DFT results

Calculations on hcp rhenium (space group P6₃/mmc) with PET-MAD-S 1.6 (machine-learned potential) (remark: without LO-TO splitting) yield a top zone-centre optical mode of 118 cm-1.